First-principles data

Within r²SCAN, a Ru_Ir center in IrPtSi2 (space group Pmn21, no. 31) (doped with 12.5% ruthenium) is found to have a unit-cell parameter a of 3.511 Å, a b-axis lattice constant of 5.455 Å, a cell length c of 6.081 Å, an average of the 10 shortest interatomic distances from the doping site of 2.642 Å and a change in cell volume per atom of -0.257 %.

Experimentally, unstrained SnS2 (hexagonal, P-3m1) has a = 3.648, c = 5.899 Å. Within PBE+D3(BJ), 2H-SnS2 (space group P-3m1) (under +1.6% of biaxial strain in the (0001) plane) is found to have a unit-cell parameter a of 3.728 Å and a cell length c of 5.715 Å.

Within PBEsol, Sn substituting for Ga (site 3 of 3) in Ga3AlO6 (space group R3) (16.7% Sn) is found to have a unit-cell parameter a of 5.046 Å, a cell length c of 13.57 Å, an average of the 6 shortest interatomic distances from the doping site of 2.192 Å and a change in cell volume per atom of 5.809 %.

Within r²SCAN, SnSi3 (space group Cmcm) is found to have a unit-cell parameter a of 8.095 Å, a b-axis lattice constant of 11.47 Å and a cell length c of 4.032 Å.